AlN (aluminum nitride), substitutional hafnium on the aluminum site next to substitutional zirconium on the aluminum site (Hf(Al)–Zr(Al)), charge -1, spin 1/2, about Cs symmetry, nucleus: Al with 4 N at 1.88 to 1.90 Å, 5.41 Å from the atom with the most spin, mean of 2 alike
functional: r²SCAN on HSE06 geometries
quadrupole coupling eQVzz/h of ²⁷Al: 1.77 MHz
net spin on the atom (in its Voronoi cell): 0.003 electrons